At the HSE06 level, vacant O site near the junction of Al2O3 with the (001) surface of Ge (0.6 Å into amorphous Al2O3 from interface 2, the lower Ge(001) face against Al2O3, site bonded to 1 Al + 2 Ge) (remark: one site in one model; one charge is only metastable; this method missed its lab check; includes rebonding) shows a defect level for the vertical transition from charge -1 to 0, measured from the germanium valence band edge of 0.13 eV, an E(q = 0, geometry of q = -1) − E(q = 0, relaxed geometry) of 1.39 eV and a mass-weighted atomic displacement on charge capture or emission, ΔQ (0/-1) of 8.7 amu^½ Å.